r2SCAN on HSE06 geometries gives antisite gallium on the arsenic sublattice in zinc blende GaAs (+1 charge state, S = 3/2, nearly tetrahedral (Td) symmetry) (remark: the ground state is unsure) a net spin on all the As atoms of 1.19 electrons and a net spin on all the Ga atoms of 1.81 electrons.